## tetragonal BeAu2I4 [I41/a]
r²SCAN+rVV10 results
formation energy: -0.25 eV per atom

## gamma-Zn3(PO4)2 [P21/c]
r2SCAN meta-GGA results
formation energy: -2.13 eV per atom
expt.: Zn3(PO4)2 (phase not stated): formation enthalpy -2892 kJ/mol (298 K)

## tetragonal PrNi2Sb2 [P4/nmm]
r2SCAN meta-GGA results
volume: 19.9 Å³ per atom

## diamond (C) crystal grown at a temperature of 1500 °C with 10^20 boron atoms per cubic centimeter
r²SCAN results
log10 of the holes per cm³: 19.54
acceptor level: 0.244 eV
log10 of the solubility per cm³: 20.04
supersaturation: -0.0386 eV

## monoclinic BeInF5 [C2/c]
r²SCAN+rVV10 results
volume: 14.0 Å³ per atom

## tetragonal LaNiSi [I41md]
r2SCAN meta-GGA results
density: 6.11 g/cm³
energy above competing phases: 26 meV/atom
cohesive energy: 5.15 eV/atom
states at Fermi level: 0.81 per eV per atom

## monoclinic Nb2MoO6(SeO3)(SeO4) [C2], (001) facet
HSE06, with the vacuum from r²SCAN+rVV10 results
ionisation energy by HSE06: 9.83 eV
electron affinity by HSE06 at the most stable face: 5.73 eV

## BaPtZn [Pnma], (210) surface
r²SCAN+rVV10 results
work function: 2.63 eV